First-principles data

formula, space group, case, theory, remark, result
the reaction SiI3* → SiI2* + I* on Si-terminated C49-TiSi2(021) (axes a < c < b), -, -, harmonic transition-state theory on RPBE//rev-vdW-DF2, an adsorbate has partly split; the surface itself rearranges; DFT didn't follow the whole path; the saddle is mainly another motion than the bond's breaking, "log10 of the backward rate constant in s⁻¹ (300 °C, per site at unit coverages) 5.2"
bond-cleaving attack of HF on the Si–O bond of the Si cluster model Si(SiH3)3-OH in water, -, "1 M etchant, 3 more waters treated explicitly, associative channel", PBE0-D3(BJ)/SMD//B3LYP-D4, this method missed its lab check, "Gibbs energy of the reactant complex relative to the separated reactants (25 °C) 14.5 kJ/mol; Gibbs energy of the first transition state relative to the separated reactants (Si-F forms and 2 H transfers, 25 °C) 69.1 kJ/mol; Gibbs energy of the intermediate relative to the separated reactants (adduct, 25 °C) 68.5 kJ/mol; Gibbs energy of the product complex relative to the separated reactants (25 °C) 15.3 kJ/mol"
BN, F-43m, "coherent twin boundary on (111), a rotation twin, under 2% tensile biaxial strain in the plane, repeated every 36 Å", HSE06 on r²SCAN geometries, not checked against measurements, calculated band gap without the fault 5.694 eV
surface vacancy on fcc Cu(210), -, "bulk-truncated surface, enlarged supercell with 180 sites", r2SCAN, this method missed its lab check on pure metals' adatoms; this ideal face wouldn't be stable in equilibrium, migration barrier (along [001]) 0.62 eV; migration barrier (across [001]) 0.72 eV
amorphous Si3N4 surface with 4.3 NH2 nm⁻² and 4.3 NH nm⁻², -, "reaction N-H* + Hf(NMe2)4 → N-Hf(NMe2)3* + HNMe2 (Hf(NMe2)4 = tetrakis(dimethylamido)hafnium) at a full inhibitor layer of methanesulfonic acid (bound by MeSO3H + NH2* → CH3SO3* + NH3; 3.4 per nm²), 1.16 nm² slab cell, gas phase at 10 Pa", transition-state theory on HSE06-D3(BJ)//r²SCAN+rVV10, not checked against measurements; its edge-sharing tetrahedra may be unusually reactive; one patch of a glass that a learned potential made; the slab has a lower form; with estimated vibrations, "log10 of the net rate per site in s⁻¹, ignoring competing reactions (150 °C) -25.2; log10 of the net rate per site in s⁻¹, ignoring competing reactions (250 °C) -21.6; log10 of the net rate per site in s⁻¹, ignoring competing reactions (350 °C) -19.1"
Mg-doped rocksalt ZnO with 16.7% of the cation sites substituted, -, "fully relaxed, single Zn40Mg8O48 SQS", HSE06 on r²SCAN+rVV10 geometries, the same calculation in r2SCAN+rVV10 missed its lab check, energy relative to the wurtzite phase 191.1 meV per formula unit
amorphous InGaZnO4 with one added Zn atom, -, EF = E_CBM − Eg/2, DD-PBE0 on r²SCAN geometries, not checked against measurements; a learned potential made the glass, most stable charge state 2 e
F on O's site in amorphous InGaZnO4, -, "at an O site originally bonded to Ga at 1.84 Å, Zn at 1.96 Å, In at 2.19 Å, Fermi level at the conduction band minimum, against ½F2 and ½O2", DD-PBE0, a learned potential made the glass; not checked against measurements; one site in one model, formation energy (charge +1) -0.59 eV; formation energy (charge -1) 1.21 eV
alpha-alumina, -, "indium atom occupying an aluminum lattice site (InAl), charge +1, spin 1/2, about C1 symmetry, nucleus: O with 3 Al at 1.86 to 2.06 Å and 1 In at 2.37 Å, with the most spin", HSE06, -, net p spin on the atom (in its PAW sphere) 0.437 electrons
aluminum nitride (AlN), -, "manganese atom occupying an aluminum lattice site (MnAl), lowest-energy configuration for each charge state", DD-r²SCAN, not checked against measurements, transition level above valence band (+1/0) 1.65 eV; pressure coefficient of the transition level's height above the valence band (+1/0) 13 meV/GPa; pressure coefficient of the transition level's depth below the conduction band (+1/0) 31 meV/GPa
gas-phase dissociation AlF3(OMe2)⁺ (in loosely held pieces) → AlF3 + Me2O⁺, -, -, ωB97M-V//ωB97X-D3(BJ), not checked against measurements, dissociation energy at 0 K 0.31 eV
otherwise H-saturated Ge(110) surface, -, "band of the bend of GeH bonded to three Ge (6 modes per cell) at the reacting site after the step H2S(g) → SH* + H* (at two bonded surface atoms (bare Ge and bare Ge)), 1.4 nm² per periodic cell", rev-vdW-DF2, the product may have lower forms, harmonic wavenumber (intensity-weighted mean) 531 cm-1
a-SiO2 slab with 4.1 surface OH per nm², -, "bis(2,4-dimethylpentadienyl)ruthenium adsorbed on a full inhibitor layer of acetic acid (bound by AcOH + OH* → C2H3O2* + H2O; 3.4 per nm²), in-plane cell area 1.45 nm²", transition-state theory on r²SCAN+rVV10, not checked against measurements; one patch of a glass that a learned potential made; the slab has a lower form; with estimated vibrations, Arrhenius activation energy of molecular desorption (250 °C) 0.67 eV; log10 of the prefactor of molecular desorption in s⁻¹ (250 °C) 18.9; log10 of the rate constant of molecular desorption in s⁻¹ (150 °C) 11.0; log10 of the rate constant of molecular desorption in s⁻¹ (250 °C) 12.5
gaseous CHF2, -, name: difluoromethyl radical, B2GP-PLYP-D3(BJ)//ωB97X-D3(BJ), -, adiabatic ionization energy 8.71 eV; adiabatic electron affinity 0.60 eV
the gas-phase dissociation GaH2(OEt) → GaH2 + OEt, -, -, PBE0-D3(BJ)//ωB97X-D3(BJ), not checked against measurements; a structure keeps a stray imaginary mode, bond dissociation energy at 0 K 3.78 eV
amorphous phase of In-Ga-Zn-O with 3:1:1 cation stoichiometry, -, "O atom (bonded to 2 In and 1 Ga; 3.89 Å from the defect) at an O vacancy holding two H (charge 0; as two H on metals; the missing O was bonded to 1 In and 3 Zn; nearest metals Zn at 1.9 Å, Zn at 2.1 Å, In at 2.1 Å, Zn at 2.8 Å and Zn at 3.3 Å)", r2SCAN, not checked against measurements; a learned potential made the glass; with the core hole its sign may differ, initial-state O 1s binding-energy shift (relative to its element's mean in the defect-free film) -0.16 eV; initial-state O 1s binding-energy shift (relative to the same atom without the defect) -0.01 eV
"fluorinated monoclinic ZrO2(001), with 7.5 bridging F per nm², after adsorbing 1.9 HF per nm²", -, 1.07 nm² cell, rev-vdW-DF2//r²SCAN+rVV10, -, shift of the vacuum level from the unmodified surface (against the potential deep in the slab) 0.22 eV
Al(CH3CH(CH2)CH3)_ads + H_ads → Al_ads + CH3CH(CH3)CH3_ads on a CoAl(110) slab with a mixed Al/Co top layer, -, -, rev-vdW-DF2, this method missed its lab check, activation barrier from the separately adsorbed reactants 1.88 eV
the reaction AlHI* → AlI* + H* on Al-terminated θ-CuAl2(001), -, -, r²SCAN+rVV10//rev-vdW-DF2, this method puts whole depositions too far uphill, reaction energy (each species adsorbed separately) 0.34 eV
tungsten trioxide (WO3), P21/c, ruthenium atom occupying a tungsten lattice site (RuW), r2SCAN, the spin is unsure; a lower state may be missing, unpaired electrons (charge -4) 0.0
L12 Al3Li(111) under a thin melt-quenched SiO2 layer, -, "38×10¹⁸ atoms/m² layer, arithmetic mean of 2 samples, lateral supercell area 111 Å²", r²SCAN + Boltzmann transport, this method missed its lab check on pure metals; a learned potential made the layer, "diffuseness 1 - p of electron scattering (share of drift momentum lost, 0 if specular) 0.916; added resistivity times thickness per surface of a thick film 13.26 μΩ cm nm"
TiBr4(ad) + Al(N(CH3)2)2(ad) → TiBr3(ad) + Al(N(CH3)2)2Br(ad) on Al3Ti(110) (Al-terminated), -, -, harmonic transition-state theory on r²SCAN+rVV10//rev-vdW-DF2, the same calculation in rev-vdW-DF2 missed its lab check on barriers; may include the slab's own magnetism; the program warned about an electronic state, "log10 of the forward rate constant in s⁻¹ (200 °C, per site at unit coverages) 7.4; log10 of the forward rate constant in s⁻¹ (300 °C, per site at unit coverages) 8.3; log10 of the forward rate constant in s⁻¹ (400 °C, per site at unit coverages) 8.9; log10 of the backward rate constant in s⁻¹ (300 °C, per site at unit coverages) 7.0"
"hydrogen transfer from cyclo[CH2CH2CH2CH2CH]* to the Sc/Si-terminated ScSi(010) surface (forming cyclo[CH2CH2CH2CHCH]* + H*, axes c < a < b)", -, -, rev-vdW-DF2, this method missed its lab check; the program warned about an electronic state, activation barrier from the adsorbed reactant 0.73 eV
monoclinic hafnium oxide, P21/c, "phosphorus atom occupying an oxygen lattice site (PO), charge 0, spin 1/2, on the O site with 3 Hf at a mean 2.08 Å, about C1 symmetry, nucleus: O with 4 Hf at 2.14 to 2.31 Å, 2.98 Å from the atom with the most spin", DD-PBE0 on HSE06 geometries, this charge is never the stable one, isotropic ¹⁷O hyperfine coupling a -13.9 MHz; axial ¹⁷O hyperfine coupling b (A∥ = a + 2b) -3.42 MHz; quadrupole coupling eQVzz/h of ¹⁷O -0.97 MHz; net spin on the atom (in its Voronoi cell) 0.026 electrons